First-principles data

amorphous ternary oxide containing indium and gallium in a mole ratio of 1 to 5, In atom (bonded to 5 O; to 6 O without the defect; 3.14 Å from the defect) at an O vacancy holding two H (charge 0; as two H on metals; the missing O was bonded to 3 Ga; nearest metals Ga at 1.9 Å, Ga at 1.9 Å, Ga at 2.1 Å, Ga at 3.1 Å and Ga at 3.6 Å) by LAK on r2SCAN geometries (remark: such values missed their lab check, which had only other elements; a learned potential made the glass) → ¹¹⁵In quadrupole coupling C_Q (eQV_zz/h) -275 MHz
amorphous ternary oxide containing gallium and zinc in a mole ratio of 1 to 2, O atom (bonded to 4 Zn; to 1 Ga and 2 Zn without the defect; 3.64 Å from the defect) at interstitial H (charge -1; as a hydroxyl; nearest metals Ga at 2.4 Å, Ga at 2.5 Å, Zn at 2.8 Å, Ga at 2.8 Å and Zn at 3.3 Å) by HSE06 on r2SCAN geometries (remark: such values missed their lab check; a learned potential made the glass; it may ionize in a larger cell; metals trap two of the electrons, and in HSE06 such forms are almost never as stable as charge +1; includes a lasting rearrangement of the glass) → ¹⁷O quadrupole coupling C_Q (eQV_zz/h) 2.96 MHz